- Ta3C2 (tantalum carbide) (No. 166), (11-20) surface plane, 6.2 Å thick film: HSE06 calculated bandgap energy 0.0 eV
- L12 PtAu3 (Pm-3m): EAM (force field) ΘD (elastic) 96.18 K
- InGa4Al3Sb8 (R3m), Pb substituting for Ga (site 4 of 4), 1 in 16: r²SCAN unit-cell edge length a 4.413 Å, unit-cell edge length c 86.11 Å, average of the 4 shortest interatomic distances from the doping site 2.910 Å, per-atom volume change ΔV/V0 1.362 %
- Ca4Pd2N (calcium palladium nitride) (No. 139): HSE06 (remark: doubtful: it includes the strain energy of another functional's geometry) E_form -0.6 eV/atom
- AlIn2Ga3PAs5 (No. 146): r²SCANh calculated bandgap energy 1.0 eV
- K2ScBiTe4 (P2/m), As substituting for Te (next to 2 Bi, 3 K and 1 Sc), 1 in 16: r²SCAN substitutional energy 1.7 eV
- BaMg2Zn2Ge2 (barium magnesium zinc germanide) (No. 166), (11-20) surface plane, 4.5 Å thick film: HISS (remark: doubtful: this k-mesh is coarse for a metal) valence band maximum below the vacuum level 3.6 eV
- Ti4WIn3 (P4/mmm), neutral In-on-W antisite, 32-atom cell: LDA DOS within ~0.4 eV of EF 0.827 states/eV per atom
- Zr3TiSe8 (zirconium titanium selenide) (No. 164): LDA (remark: doubtful: it includes the strain energy of another functional's geometry) mixing energy relative to TiSe2 and ZrSe2 in the P-3m1 structure 16.97 meV atom⁻¹
- B1 CdTe: TM reflectivity at 589 nm 41.95 %, n(589 nm) 4.544, imaginary refractive index (589 nm) 0.758, n(193 nm) 1.461, imaginary refractive index (193 nm) 2.167; vs experimental value: CdTe (F-43m): refractive index = 2.6 (at 10000 nm)
- RuB2 (ruthenium boride) (No. 59), Nb_Ru, 1 out of 8: LDA DOS within ~0.4 eV of EF 0.216 states/eV per atom
- Cu3AgHg2Si2S8 (No. 1): PET-OMat-S (machine-learned potential) B0 66 GPa
- Sr4Sb3 (I-43d), neutral Sb-on-Sr antisite, 28-atom cell: r²SCAN average outward relaxation of the first-neighbor shell around the defect -0.063 Å, maximum host-atom displacement Δr_max 0.386 Å
- KHBr2 (100) surface (No. 140), 3.6 Å thick film: r²SCAN conduction band minimum below the vacuum level 1.6 eV
- Zr-Ir-Pd-Al compound Zr3Ir2PdAl3 (No. 189): GGA-PBEsol volume 17 Å^3/atom
- Ta-Nb compound Ta2Nb7 (No. 12): r²SCAN DOS within ~0.2 eV of EF 1.396 states/eV per atom
- V3C2 (vanadium carbide) (No. 167), neutral H_i, supercell size: 40 atoms, chemical potential limit: V-rich: r²SCAN defect formation energy -0.1 eV
- ZrGeO4 (010) surface (No. 14), 4.7 Å thick film: WC calculated bandgap energy 2.9 eV
- HfTi2C2N (110) surface (No. 107), 4.4 Å thick film: r²SCAN+SOC DOS within ~0.2 eV of EF 0.285 states/eV per atom
- Ca-Sc-Au compound Ca3ScAu4 (No. 123), Zn_Au (14-fold site), 1 out of 16: r²SCAN substitutional energy 1.2 eV
- Sr-Mg-Pt-Sn compound Sr2MgPt2Sn3 (No. 8), (010) surface plane, 6.6 Å thick film: vdW-DF3-opt1 WF 3.8 eV
- Ga2SeTe2 (No. 8), Hg_Ga (next to 1 Se and 3 Te), 1 out of 12: r²SCAN unit-cell edge length a 13.79 Å, b lattice parameter 4.006 Å, unit-cell edge length c 5.993 Å, average of the 4 shortest interatomic distances from the doping site 2.765 Å, per-atom volume change ΔV/V0 0.707 %
- SrAg6F8 (strontium silver fluoride) (No. 148), H_F (7-fold site), 1 out of 16: GGA-PBEsol unit-cell edge length a 8.993 Å, unit-cell edge length c 9.522 Å, average of the 7 shortest interatomic distances from the doping site 2.449 Å, per-atom volume change ΔV/V0 -2.914 %
- FrLiMgTe2 (francium lithium magnesium telluride) (No. 119), (100) surface plane, 11.5 Å thick film: r²SCAN surface energy 0.4 J/m²
- Ag-Cu compound AgCu6 (No. 148): rMS-RPBEl DOS within ~0.4 eV of EF 0.299 states/eV per atom
- SrN6 (strontium nitride) (No. 70), (010) surface plane, 14.4 Å thick film: LDA (remark: doubtful: it includes the strain energy of another functional's geometry) surface energy 0.4 J/m²
- Nb2MoWPt2Al10 (Fmm2): r²SCAN DOS within ~0.4 eV of EF 0.415 states/eV per atom, mixing energy relative to NbMoPtAl5 and NbWPtAl5 in the Pmm2 structure -0.661 meV atom⁻¹
- Ca2Pd3AgSb4 (calcium palladium silver antimonide) (No. 115), neutral Ca_Pd (5-fold site), 30-site supercell: HSEsol DOS within ~0.4 eV of EF 0.335 states/eV per atom
- LaRu2B2 (lanthanum ruthenium boride) (No. 70), (010) surface plane, 9.1 Å thick film: PET-OMAD-S (machine-learned potential) surface energy 1.8 J/m²
- Li2IrCl6 (lithium iridium chloride) (No. 148), sheet, N = 2 layers: r²SCAN+rVV10 WF 7.2 eV
- Hf2N (hafnium nitride) (No. 164), (10-10) surface plane, 8.3 Å thick film: r²SCAN WF 3.7 eV
- RhNi3Pd2 (P4/mmm): BEEF-vdW calculated bandgap energy 0.0 eV